Computed values

| Compound | Symmetry | System | Theory | Refractive index n at 589 nm with electron-hole interaction | lab value |
|---|---|---|---|---|---|
| lanthanum lutetium aluminum oxide LaLuAl2O6 | P-3m1, no. 164 | - | HSE06+BSE | 2.006 | - |
| orthorhombic-I ZrO2 | Pbca | +3% shear strain between [010] and [001] | G0W0+BSE | 2.328 | unstrained ZrO2 (cubic, Fm-3m): refractive index 2.1503 (at 643.847 nm, 298 K, yttria-stabilised cubic zirconia) |
| SrPbZn2O2S2 | P3m1 | - | HSE06+BSE | 2.667 | - |
| ilmenite cadmium metastannate | R-3, no. 148 | - | G0W0+BSE | 2.096 | - |
| Cs2GeCl3Br | I4mm, no. 107 | - | G0W0+BSE | 2.041 | - |
| Pb2Nb2O7 | C2/m | - | HSE06+BSE | 2.400 | - |
| ordered K0.5Na0.5BaBr3 | R3, no. 146 | - | HSE06+BSE | 1.865 | - |
| cubic TaBiBa2O6 | - | at 5 GPa | HSE06+BSE | 2.382 | - |
| sodium strontium selenide Na2SrSe2 | P-3m1, no. 164 | - | HSE06+BSE | 2.482 | - |
| zinc blende beryllium monosulfide | F-43m, no. 216 | +1.5% biaxial strain in the (111) plane, other dimensions held | HSE06+BSE | 2.504 | - |
| CdSiO3 | Pmma | - | HSE06+BSE | 1.861 | CdSiO3 (orthorhombic): refractive index 1.739 (at 589 nm, single value) |
| strontium lutetium hafnium oxide SrLu2HfO6 | R-3, no. 148 | +2% biaxial strain in the (0001) plane | HSE06+BSE | 2.032 | - |
| ordered MgGa0.5Al1.5O4 | R3m, no. 160 | +2.4% biaxial strain in the (10-10) plane, other dimensions held | G0W0+BSE | 1.788 | - |
| orthorhombic yttrium monoaluminate | - | - | HSE06+BSE | 2.033 | refractive index 1.938 (at 589 nm) |
| AlN | F-43m | +1.5% shear strain between [110] and [001] | HSE06+BSE | 2.271 | unstrained AlN (wurtzite, P63mc): refractive index 2.2 (300 K) |
| sodium ytterbium selenide NaYbSe2 | P6_3/mmc, no. 194 | - | HSE06+BSE | 2.719 | - |